Relaxed structures from a DFT study of interstitial Al at the 90° Shockley partial in Si (Fd-3m)

They can include metastable forms and reference structures, such as a clean host or a free molecule. Learned potentials proposed many of the starting structures, and made any amorphous part.

The defect in the dipole's cell (AlSi576, charge +1), relaxed in r2SCAN:
577
Lattice="18.8433 -18.9121 -0.0004 21.0148 18.9121 -0.0003 0 0 15.3992" pbc="T T T"
Si 16.465 -12.983 0.046
Si 23.085 -12.992 0.044
Si 18.679 -12.198 0.039
Si 25.257 -12.159 0.036
Si 11.94 -9.828 0.033
Si 14.178 -9.036 -0.001
Si 9.706 -5.783 0.048
Si 30.782 3.46 0.03
Si 30.735 5.862 0.036
Si 32.973 6.691 0.046
Si 26.257 9.059 0.003
Si 28.494 9.865 0.033
Si 15.172 12.168 0.034
Si 21.755 12.212 0.04
Si 17.346 12.998 0.041
Si 23.969 12.999 0.05
Si 21.012 -16.151 0.103
Si 16.58 -15.342 0.087
Si 7.475 -6.649 0.053
Si 9.694 -3.367 0.069
Si 31.803 -2.92 0.122
Si 5.067 -2.746 0.11
Si 35.392 2.758 0.085
Si 8.647 2.898 0.128
Si 4.344 3.568 0.102
Si 17.251 15.349 0.095
Si 23.872 15.359 0.094
Si 19.425 16.161 0.1
Si 37.962 -0.393 0.185
Si 2.483 0.404 0.195
Si 35.71 0.403 0.239
Si 4.739 -0.391 0.263
Si 31.351 -0.646 0.505
Si 9.089 0.62 0.534
Si 29.006 -0.703 1.398
Si 11.358 0.629 1.423
Si 15.739 -0.394 1.688
Si 24.649 0.399 1.698
Si 26.362 -5.936 1.843
Si 26.406 -3.598 1.808
Si 13.147 -3.47 1.823
Si 19.893 -3.541 1.824
Si 28.638 -2.982 1.801
Si 15.447 -2.739 1.817
Si 22.128 -2.739 1.815
Si 22.392 -0.389 1.751
Si 17.999 0.396 1.75
Si 18.282 2.745 1.812
Si 24.962 2.742 1.824
Si 11.776 2.91 1.782
Si 27.263 3.487 1.827
Si 13.99 3.596 1.8
Si 20.517 3.552 1.825
Si 14.054 5.934 1.84
Si 15.303 -9.824 1.929
Si 21.945 -9.846 1.917
Si 28.521 -9.798 1.863
Si 17.534 -9.047 1.917
Si 24.141 -9.043 1.906
Si 30.741 -6.79 1.859
Si 17.56 -6.686 1.874
Si 24.156 -6.701 1.865
Si 19.792 -5.899 1.865
Si 13.086 -5.849 1.879
Al 29.777 1.615 1.907
Si 20.629 5.91 1.865
Si 27.347 5.871 1.882
Si 16.259 6.704 1.863
Si 22.862 6.702 1.876
Si 9.687 6.798 1.859
Si 16.282 9.047 1.905
Si 22.898 9.065 1.918
Si 11.905 9.806 1.863
Si 25.129 9.849 1.931
Si 18.478 9.853 1.916
Si 17.704 -16.142 2.025
Si 19.899 -15.348 2.02
Si 13.112 -12.981 1.98
Si 19.789 -12.993 1.972
Si 15.34 -12.192 1.967
Si 21.986 -12.199 1.963
Si 10.818 -9.016 1.959
Si 10.828 -6.612 1.961
Si 32.921 -5.989 1.968
Si 6.318 -5.883 1.984
Si 32.872 -3.657 2.044
Si 6.245 -3.511 2.022
Si 35 -2.766 2.03
Si 8.465 -2.647 2.03
Si 32.047 2.736 2.045
Si 5.44 2.769 2.038
Si 34.287 3.568 2.013
Si 7.568 3.661 2.041
Si 7.509 5.992 1.967
Si 29.603 6.648 1.962
Si 29.611 9.049 1.96
Si 18.443 12.207 1.962
Si 25.107 12.22 1.969
Si 20.64 13.003 1.971
Si 20.537 15.358 2.019
Si 22.734 16.152 2.027
Si 1.414 -0.4 2.114
Si 39.021 0.41 2.11
Si 34.644 -0.416 2.18
Si 5.806 0.423 2.212
Si 8.086 -0.31 2.393
Si 32.354 0.337 2.365
Si 12.371 -0.303 3.418
Si 27.903 0.234 3.453
Si 25.633 -0.434 3.634
Si 14.665 0.406 3.588
Si 23.175 -3.551 3.747
Si 16.549 -3.536 3.748
Si 18.809 -2.75 3.746
Si 25.391 -2.773 3.731
Si 12.024 -2.644 3.74
Si 19.071 -0.399 3.682
Si 21.324 0.409 3.685
Si 14.996 2.749 3.716
Si 21.601 2.759 3.746
Si 17.218 3.54 3.741
Si 10.774 3.758 3.733
Si 18.638 -9.842 3.848
Si 25.226 -9.825 3.836
Si 20.852 -9.053 3.838
Si 27.423 -9.051 3.791
Si 14.2 -6.66 3.808
Si 20.875 -6.697 3.796
Si 27.423 -6.731 3.773
Si 29.646 -6.066 3.777
Si 16.454 -5.898 3.795
Si 23.087 -5.902 3.787
Si 29.663 -3.763 3.757
Si 28.368 2.649 3.777
Si 23.863 3.552 3.753
Si 17.323 5.896 3.783
Si 23.969 5.913 3.795
Si 10.78 6.063 3.771
Si 12.999 6.738 3.77
Si 19.538 6.7 3.795
Si 26.223 6.677 3.809
Si 13.003 9.058 3.79
Si 19.571 9.058 3.836
Si 15.2 9.832 3.836
Si 21.785 9.852 3.848
Si 16.576 -15.343 3.947
Si 16.463 -12.984 3.901
Si 23.085 -12.991 3.895
Si 18.677 -12.2 3.891
Si 25.257 -12.159 3.886
Si 11.937 -9.833 3.883
Si 14.176 -9.039 3.851
Si 7.475 -6.649 3.903
Si 9.706 -5.783 3.898
Si 9.695 -3.368 3.919
Si 30.732 5.839 3.904
Si 32.968 6.683 3.903
Si 26.257 9.06 3.85
Si 28.494 9.865 3.885
Si 15.172 12.165 3.887
Si 21.755 12.212 3.89
Si 17.343 13 3.893
Si 23.969 12.999 3.9
Si 23.872 15.359 3.944
Si 21.011 -16.151 3.954
Si 31.776 -2.863 3.963
Si 5.067 -2.747 3.96
Si 37.947 -0.395 4.038
Si 2.483 0.404 4.045
Si 35.386 2.757 3.97
Si 8.648 2.898 3.978
Si 30.746 3.432 3.955
Si 4.344 3.569 3.953
Si 17.248 15.353 3.951
Si 19.423 16.161 3.952
Si 4.74 -0.391 4.113
Si 35.686 0.399 4.098
Si 31.309 -0.575 4.353
Si 9.089 0.62 4.384
Si 29.038 -0.624 5.27
Si 11.358 0.629 5.273
Si 15.738 -0.395 5.538
Si 28.642 -2.908 5.641
Si 22.371 -0.389 5.617
Si 17.999 0.396 5.602
Si 24.617 0.404 5.579
Si 11.776 2.91 5.632
Si 13.99 3.596 5.65
Si 28.521 -9.799 5.713
Si 30.741 -6.795 5.712
Si 17.556 -6.691 5.725
Si 24.161 -6.697 5.716
Si 13.085 -5.851 5.729
Si 19.788 -5.902 5.717
Si 26.368 -5.931 5.695
Si 26.425 -3.593 5.658
Si 13.146 -3.471 5.673
Si 19.889 -3.544 5.678
Si 15.446 -2.74 5.667
Si 22.123 -2.741 5.67
Si 18.282 2.744 5.663
Si 24.938 2.744 5.68
Si 27.233 3.485 5.722
Si 20.517 3.551 5.676
Si 14.054 5.934 5.69
Si 20.629 5.91 5.715
Si 27.338 5.868 5.729
Si 16.259 6.703 5.713
Si 22.862 6.702 5.726
Si 9.687 6.797 5.708
Si 11.906 9.802 5.715
Si 13.099 -13.008 5.834
Si 19.79 -12.992 5.823
Si 15.326 -12.203 5.82
Si 21.987 -12.198 5.814
Si 15.297 -9.833 5.78
Si 21.947 -9.845 5.768
Si 17.528 -9.053 5.768
Si 10.816 -9.02 5.81
Si 24.143 -9.04 5.757
Si 10.827 -6.616 5.811
Si 32.913 -5.973 5.809
Si 6.318 -5.883 5.834
Si 7.509 5.992 5.817
Si 29.594 6.64 5.818
Si 16.282 9.046 5.755
Si 29.609 9.044 5.812
Si 22.898 9.065 5.767
Si 25.129 9.848 5.78
Si 18.477 9.854 5.766
Si 18.442 12.208 5.812
Si 25.107 12.22 5.818
Si 20.64 13.003 5.821
Si 17.706 -16.141 5.88
Si 19.901 -15.347 5.872
Si 32.854 -3.637 5.879
Si 6.245 -3.511 5.872
Si 34.989 -2.758 5.882
Si 8.465 -2.647 5.88
Si 31.977 2.664 5.893
Si 5.441 2.769 5.888
Si 34.196 3.533 5.869
Si 7.569 3.661 5.89
Si 20.536 15.359 5.87
Si 22.733 16.152 5.877
Si 1.411 -0.4 5.962
Si 34.614 -0.412 6.047
Si 39.017 0.41 5.958
Si 5.806 0.423 6.061
Si 8.086 -0.31 6.243
Si 32.33 0.322 6.226
Si 12.371 -0.303 7.268
Si 28.028 0.31 7.267
Si 25.735 -0.4 7.449
Si 14.664 0.406 7.439
Si 19.063 -0.4 7.539
Si 21.312 0.41 7.547
Si 27.423 -9.052 7.641
Si 20.882 -6.691 7.646
Si 27.424 -6.733 7.623
Si 29.643 -6.057 7.622
Si 16.45 -5.901 7.645
Si 23.096 -5.889 7.636
Si 29.651 -3.752 7.589
Si 16.546 -3.539 7.6
Si 23.195 -3.533 7.595
Si 18.806 -2.752 7.599
Si 25.417 -2.744 7.573
Si 12.023 -2.645 7.59
Si 28.4 2.646 7.602
Si 14.996 2.749 7.566
Si 21.595 2.76 7.602
Si 17.218 3.539 7.591
Si 23.854 3.552 7.612
Si 10.774 3.758 7.583
Si 17.324 5.895 7.633
Si 23.967 5.913 7.647
Si 10.781 6.063 7.621
Si 13 6.738 7.62
Si 19.538 6.7 7.644
Si 13.003 9.058 7.641
Si 16.461 -12.986 7.75
Si 23.086 -12.992 7.745
Si 18.676 -12.2 7.741
Si 25.258 -12.159 7.736
Si 11.931 -9.844 7.733
Si 18.64 -9.84 7.698
Si 25.226 -9.826 7.686
Si 14.17 -9.045 7.701
Si 20.854 -9.049 7.687
Si 14.196 -6.665 7.659
Si 9.705 -5.784 7.748
Si 30.721 5.803 7.749
Si 26.223 6.676 7.661
Si 19.571 9.059 7.685
Si 26.256 9.059 7.7
Si 15.198 9.839 7.681
Si 21.786 9.852 7.697
Si 28.493 9.863 7.736
Si 15.167 12.175 7.729
Si 21.755 12.212 7.74
Si 17.342 13.002 7.741
Si 23.969 12.999 7.749
Si 21.013 -16.151 7.804
Si 16.563 -15.345 7.793
Si 7.474 -6.65 7.753
Si 9.695 -3.369 7.768
Si 31.776 -2.884 7.822
Si 5.067 -2.746 7.809
Si 35.367 2.76 7.807
Si 8.649 2.898 7.827
Si 30.727 3.388 7.771
Si 4.345 3.568 7.803
Si 32.953 6.669 7.752
Si 17.243 15.355 7.798
Si 23.872 15.359 7.794
Si 19.42 16.162 7.801
Si 37.945 -0.393 7.888
Si 2.482 0.403 7.893
Si 35.685 0.403 7.948
Si 4.739 -0.391 7.961
Si 31.324 -0.606 8.221
Si 9.09 0.62 8.233
Si 29.056 -0.621 9.118
Si 11.358 0.629 9.122
Si 15.735 -0.395 9.391
Si 24.667 0.404 9.399
Si 26.369 -5.926 9.542
Si 26.43 -3.588 9.504
Si 13.145 -3.471 9.523
Si 19.896 -3.541 9.526
Si 28.644 -2.902 9.486
Si 15.445 -2.74 9.518
Si 22.132 -2.736 9.517
Si 22.404 -0.387 9.455
Si 17.994 0.397 9.456
Si 18.278 2.745 9.515
Si 24.968 2.748 9.521
Si 11.776 2.91 9.482
Si 27.269 3.484 9.527
Si 13.991 3.595 9.5
Si 20.513 3.553 9.529
Si 14.054 5.933 9.54
Si 15.296 -9.835 9.629
Si 21.948 -9.844 9.617
Si 28.521 -9.799 9.563
Si 17.528 -9.053 9.617
Si 24.144 -9.038 9.606
Si 30.739 -6.789 9.558
Si 17.558 -6.69 9.574
Si 24.163 -6.695 9.565
Si 13.084 -5.852 9.579
Si 19.791 -5.9 9.566
Si 20.628 5.911 9.566
Si 27.341 5.865 9.58
Si 16.259 6.705 9.561
Si 22.861 6.703 9.577
Si 9.688 6.797 9.558
Si 16.282 9.049 9.601
Si 22.897 9.066 9.618
Si 11.904 9.807 9.563
Si 25.129 9.849 9.629
Si 18.478 9.854 9.615
Si 17.703 -16.141 9.723
Si 19.899 -15.347 9.719
Si 13.096 -13.012 9.681
Si 19.79 -12.992 9.671
Si 15.323 -12.205 9.667
Si 21.987 -12.197 9.663
Si 10.815 -9.021 9.659
Si 10.827 -6.616 9.661
Si 32.917 -5.981 9.662
Si 6.317 -5.881 9.682
Si 32.86 -3.65 9.732
Si 6.244 -3.51 9.721
Si 34.989 -2.758 9.732
Si 8.465 -2.646 9.729
Si 31.965 2.661 9.728
Si 5.442 2.769 9.737
Si 34.186 3.528 9.717
Si 7.57 3.661 9.74
Si 7.51 5.992 9.667
Si 29.597 6.634 9.66
Si 29.611 9.039 9.66
Si 18.442 12.208 9.66
Si 25.107 12.22 9.668
Si 20.64 13.003 9.67
Si 20.536 15.359 9.717
Si 22.733 16.152 9.726
Si 1.411 -0.4 9.811
Si 39.018 0.41 9.806
Si 34.623 -0.411 9.898
Si 5.806 0.422 9.91
Si 8.086 -0.31 10.092
Si 32.342 0.322 10.076
Si 12.369 -0.303 11.118
Si 28.041 0.311 11.116
Si 25.747 -0.399 11.296
Si 14.661 0.407 11.29
Si 29.651 -3.748 11.435
Si 16.549 -3.538 11.448
Si 23.2 -3.531 11.444
Si 18.81 -2.75 11.446
Si 25.423 -2.742 11.421
Si 12.022 -2.644 11.44
Si 19.076 -0.399 11.383
Si 21.331 0.409 11.385
Si 14.995 2.75 11.418
Si 28.406 2.651 11.435
Si 21.604 2.76 11.447
Si 17.216 3.542 11.442
Si 23.865 3.551 11.449
Si 10.774 3.758 11.433
Si 18.641 -9.84 11.546
Si 25.227 -9.825 11.535
Si 27.423 -9.05 11.49
Si 14.172 -9.044 11.549
Si 20.855 -9.047 11.536
Si 14.198 -6.663 11.508
Si 20.884 -6.689 11.495
Si 27.425 -6.73 11.471
Si 29.643 -6.054 11.471
Si 16.452 -5.9 11.494
Si 23.098 -5.887 11.484
Si 17.323 5.898 11.482
Si 23.97 5.913 11.496
Si 10.78 6.062 11.471
Si 12.999 6.738 11.469
Si 19.537 6.701 11.495
Si 26.224 6.681 11.506
Si 13.003 9.058 11.488
Si 19.571 9.059 11.535
Si 26.256 9.062 11.55
Si 15.2 9.832 11.532
Si 21.786 9.852 11.547
Si 16.567 -15.345 11.639
Si 16.462 -12.986 11.596
Si 23.086 -12.991 11.594
Si 18.677 -12.199 11.589
Si 25.258 -12.158 11.585
Si 11.932 -9.842 11.582
Si 7.474 -6.648 11.601
Si 9.705 -5.783 11.597
Si 9.694 -3.368 11.618
Si 35.372 2.759 11.648
Si 30.733 3.387 11.615
Si 30.724 5.803 11.595
Si 32.954 6.671 11.599
Si 28.493 9.867 11.58
Si 15.172 12.165 11.579
Si 21.755 12.212 11.589
Si 17.344 13 11.591
Si 23.97 12.998 11.599
Si 17.247 15.353 11.645
Si 23.872 15.358 11.643
Si 21.014 -16.151 11.65
Si 31.779 -2.888 11.67
Si 5.067 -2.747 11.659
Si 37.951 -0.393 11.738
Si 2.484 0.404 11.741
Si 8.648 2.898 11.677
Si 4.345 3.569 11.651
Si 19.423 16.161 11.65
Si 4.74 -0.391 11.81
Si 35.695 0.404 11.797
Si 31.339 -0.609 12.066
Si 9.088 0.62 12.083
Si 29.068 -0.622 12.964
Si 11.357 0.629 12.973
Si 15.738 -0.394 13.237
Si 24.667 0.404 13.242
Si 28.649 -2.901 13.338
Si 22.405 -0.387 13.303
Si 17.999 0.397 13.299
Si 11.775 2.91 13.332
Si 27.258 3.499 13.342
Si 13.989 3.597 13.35
Si 28.52 -9.799 13.412
Si 30.74 -6.793 13.404
Si 17.559 -6.689 13.424
Si 24.164 -6.694 13.414
Si 19.792 -5.9 13.415
Si 26.37 -5.926 13.391
Si 13.085 -5.849 13.427
Si 26.433 -3.587 13.354
Si 13.146 -3.47 13.372
Si 19.897 -3.541 13.375
Si 15.446 -2.739 13.366
Si 22.133 -2.737 13.364
Si 18.283 2.746 13.363
Si 24.962 2.748 13.37
Si 20.519 3.552 13.376
Si 14.053 5.935 13.39
Si 20.63 5.911 13.415
Si 27.342 5.877 13.428
Si 16.258 6.704 13.413
Si 22.863 6.702 13.426
Si 9.687 6.797 13.408
Si 11.905 9.804 13.411
Si 13.101 -13.009 13.526
Si 19.792 -12.991 13.52
Si 15.327 -12.203 13.515
Si 21.989 -12.197 13.512
Si 15.298 -9.833 13.478
Si 21.949 -9.843 13.466
Si 17.53 -9.051 13.466
Si 10.817 -9.016 13.507
Si 24.145 -9.037 13.455
Si 10.828 -6.613 13.509
Si 32.92 -5.992 13.509
Si 6.317 -5.883 13.533
Si 7.509 5.992 13.516
Si 29.597 6.651 13.497
Si 16.282 9.048 13.454
Si 22.898 9.065 13.468
Si 29.61 9.052 13.505
Si 25.13 9.848 13.48
Si 18.478 9.853 13.465
Si 18.444 12.207 13.509
Si 25.107 12.219 13.519
Si 20.641 13.003 13.52
Si 17.71 -16.141 13.568
Si 19.903 -15.346 13.567
Si 32.869 -3.662 13.572
Si 6.244 -3.511 13.571
Si 34.995 -2.763 13.581
Si 8.465 -2.647 13.579
Si 31.988 2.651 13.561
Si 5.44 2.769 13.587
Si 34.202 3.531 13.559
Si 7.568 3.661 13.59
Si 20.538 15.358 13.567
Si 22.734 16.152 13.575
Si 1.417 -0.4 13.66
Si 34.634 -0.415 13.746
Si 39.027 0.412 13.653
Si 5.805 0.422 13.761
Si 8.085 -0.31 13.943
Si 32.353 0.312 13.925
Si 28.024 0.304 14.949
Si 12.371 -0.303 14.967
Si 25.731 -0.397 15.148
Si 14.664 0.407 15.138
Si 19.072 -0.399 15.23
Si 21.325 0.409 15.231
Si 27.423 -9.051 15.34
Si 20.883 -6.69 15.344
Si 27.423 -6.731 15.321
Si 29.645 -6.063 15.319
Si 16.454 -5.897 15.343
Si 23.097 -5.889 15.334
Si 29.663 -3.758 15.28
Si 16.549 -3.536 15.297
Si 23.196 -3.532 15.294
Si 18.809 -2.749 15.294
Si 25.419 -2.743 15.268
Si 12.023 -2.644 15.289
Si 14.996 2.749 15.266
Si 28.406 2.67 15.272
Si 21.604 2.758 15.297
Si 17.218 3.541 15.29
Si 23.867 3.55 15.301
Si 10.773 3.758 15.283
Si 17.323 5.897 15.332
Si 23.97 5.912 15.347
Si 10.78 6.063 15.321
Si 12.999 6.739 15.319
Si 19.538 6.701 15.344
Si 13.003 9.059 15.339
Si 18.642 -9.838 15.396
Si 25.226 -9.826 15.385
Si 20.856 -9.048 15.386
Si 14.201 -6.658 15.357
Si 26.225 6.676 15.36
Si 19.571 9.059 15.385
Si 15.199 9.834 15.384
Si 21.786 9.852 15.397
